Calculated properties

Calculations on MnRh2Pt in #119 with r²SCAN yield an electronic density of states N(E_F) with SO coupling of 0.80 per eV per atom and a cohesive energy per atom with spin-orbit coupling (SOC) of 5.05 eV atom⁻¹.

With r²SCAN, we obtain for Nb2RuTe4 in #12 an electron occupation of the 5p subshell per tellurium atom of 4.1 and a DOS-weighted average of E − E_F over occupied Te 5p states of -3.80 eV.

With r2SCAN shifted to the HSE06 gap, we obtain for Fr2NbOF5 in #107 a n_o(589 nm) of 1.54 and a n_c(589 nm) of 1.63.

Calculations on Dy2Co(SO4)2(TeO3)2 in #2 with r2SCAN+U yield a m_e* along a of 24 m_e.

With r²SCAN, we obtain for V4ReRu in P4/mmm an average net Bader charge per V atom of 0.65 e, an average net Bader charge per Re atom of -1.27 e and an average net Bader charge per Ru atom of -1.31 e.

With r2SCAN shifted to the HSE06 gap, we obtain for Ca4ErO(BO3)3 in #8 a n at 589 nm along the indicatrix axis 19° from the crystallographic c axis of 1.71, a n (E ∥ b, λ = 589 nm) of 1.73 and a refractive index for 589 nm light polarised at an angle of 30° to the a-axis of 1.74.

With r2SCAN+rVV10, we obtain for C20H14ClN in #2 a mean atoms-in-molecules (AIM) basin volume for C of 10.4 Å^3, a mean atoms-in-molecules (AIM) basin volume for H of 6.7 Å^3, a mean atoms-in-molecules (AIM) basin volume for N of 15.7 Å^3 and a mean atoms-in-molecules (AIM) basin volume for Cl of 33.0 Å^3.

With r²SCAN, we obtain for LaSc2Ag in #123 a mean atoms-in-molecules (AIM) basin volume for La of 35.1 Å^3, a mean atoms-in-molecules (AIM) basin volume for Sc of 17.3 Å^3 and a mean atoms-in-molecules (AIM) basin volume for Ag of 31.5 Å^3.

With r2SCAN+rVV10, we obtain for Sr2OI2 in #72 a bulk elastic modulus of 30 GPa.

With r²SCAN, we obtain for NbAuIn2 in #123 an unscreened Drude ħω_p of 4.20 eV, a lowest plasmon energy of 13.40 eV, a fraction of incident sunlight absorbed by an opaque specimen of 52 %, a visible transmittance T_vis at a film thickness of 10 nm of 25 %, a bandwidth of hyperbolic dispersion of 0.00 eV and an average interband ε₂ between 800 and 2500 nm of 14.

With r²SCAN, we obtain for Ni7Pt2Cu in #2 a magnitude of m_s(Pt) with SOC of 0.27 μ_B and a total m_s (with SOC) of 5.74 μB per formula unit.

Calculations on KGdHgTe3 in #63 with r2SCAN+rVV10 shifted to the HSE06 gap yield a refractive index in the long-wavelength limit of 2.77, a high-frequency relative permittivity of 7.67, a 589 nm refractive index of 3.24, a Δn (long-wavelength limit) of 0.183, a Δn at 589 nm of 0.314 and a photon energy hν at the 1 per micron onset of direct absorption of 1.85 eV.

With r2SCAN+U, we obtain for TlFeSbF6 in #1 a net spin moment of 0.44 μB/atom.

With r2SCAN shifted to the HSE06 gap, we obtain for ZnIn2GeO6 in #146 a photon energy hν at the 1 per micron onset of direct absorption of 3.65 eV, a theoretical optical absorption onset relative to E_g of 0.41 eV, a photon energy hν at the 10 per micron onset of direct absorption of 4.55 eV, an α at 589 nm (direct transitions only) of 0.00 per μm and a theoretical maximum power conversion efficiency of a 0.5 μm thick solar cell from direct absorption of 0.8 %.

Calculations on Mg5Pt10Si16 in #216 with r²SCAN yield an absorption cross section per unit volume of a small sphere in water from 400 to 700 nm of 8.5 μm²/μm³ and an absorption cross section per unit volume of a small sphere in water from 700 to 1350 nm of 3.2 μm²/μm³.

Calculations on Sc5Ir6Zn in #71 with r²SCAN yield a reflectance dip wavelength of 400 nm and a reflectance at the dip of 33 %.